Calculated properties

crystal  symmetry  system  theory  remark  result
ordered In₀.₂₅Ga₀.₇₅Te  P3m1, #156  Sn(In) defect, 1 in 4  LDA  doubtful: it includes the strain energy of another functional's geometry  substitution energy 0.84 eV
ordered SnPb₃Se₂.₅Te₁.₅  Pm, #6  -  PBEsol  -  mean distance from Te to its 6 nearest neighbours 3.174 Å
IrCo  -  thin (001)-oriented layer, about 9 Å thick ({311} on the underlying cubic axes), with Pt for the outermost Ir  PBEsol  -  mean distance to the nearest neighbour 2.532 Å; height between the outermost atoms 7.492 Å; distance from a replaced site to the nearest atom of the rest of the film 2.513 Å
pyrite-type SnO₂  -  Cr(Sn) defect, 1 in 8  PBEsol  -  lattice constant a 5.069 Å; mean distance from the doped site to its 6 nearest neighbours 1.960 Å; change in volume per atom -2.817 %
B1 CdSe  -  (001) face, 14.3 Å film  PBE  doubtful  density of states within about 0.2 eV of the Fermi level 0.159 states/eV per atom
wurtzite MgTe  P63mc  In substituting for Mg, 1 in 18  MACE-MPA-0 (machine-learned potential)  -  substitution energy 1.67 eV
fluorite-type CoSi₂  Fm-3m, #225  Zn(Co) defect, 1 in 8  r2SCAN  -  density of states within about 0.4 eV of the Fermi level 0.221 states/eV per atom
Sr5CaNb2O8  I4/mmm  -  r2SCAN  doubtful: the cell and its end members may not have kept one structure  energy of mixing from Ca3NbO4 and Sr3NbO4 in the Pm-3m structure 11.10 meV/atom